Formula, Case, Theory, Remark, Ferroelectric reversal barrier [meV per 10-atom cell]
CuInP2S6-type CuBiP2S6 monolayer, fixed-lattice uniform reversal, r²SCAN, not checked against measurements, 213.00
CuInP2S6-type AgBiP2Se6 monolayer, fixed-lattice uniform reversal, r²SCAN+rVV10, not checked against measurements, 1.11
CuInP2S6-type CuInP2Se6 monolayer, "with -4% strain applied biaxially, polarization flipped uniformly at constant lattice parameters", r²SCAN, not checked against measurements, 23.45